Simulation summary

Calculations on hexagonal BaCaPH (space group P6_3mc) with GGA-PBEsol yield a lowest q = 0 optical phonon frequency ν_opt (minus sign if imaginary) of 60.35 cm^-1. With rev-vdW-DF2, we obtain for monoclinic CoTeBr (space group P2_1/m) a lowest q = 0 optical phonon frequency ν_opt (minus sign if imaginary) of 94.06 cm^-1. Calculations on orthorhombic Zr4V2Ge5 (space group Ibam) with PET-OMat-S (machine-learned potential) yield a lowest q = 0 optical phonon frequency ν_opt (minus sign if imaginary) of 77.49 cm^-1. With GGA-PBEsol, we obtain for tetragonal ScPd5Al4 (space group P4/mmm) a lowest q = 0 optical phonon frequency ν_opt (minus sign if imaginary) of 59.74 cm^-1. Calculations on tetragonal Ag2UO4 (space group I4/mmm) with rVV10+U yield a lowest q = 0 optical phonon frequency ν_opt (minus sign if imaginary) of 41.48 cm^-1. With PET-OMat-S (machine-learned potential), we obtain for monoclinic VNi5 (space group C2/m) a lowest q = 0 optical phonon frequency ν_opt (minus sign if imaginary) of 172.4 cm^-1. With EAM (force field), we obtain for rhombohedral W2CoAl3 (space group R-3m) (remark: doubtful: it relaxed to a cell whose proportions differ from the given one's by over 8%) a lowest q = 0 optical phonon frequency ν_opt (minus sign if imaginary) of 70.37 cm^-1. Calculations on rhombohedral Au5In (space group R32) with GGA-PBEsol yield a lowest q = 0 optical phonon frequency ν_opt (minus sign if imaginary) of 43.56 cm^-1.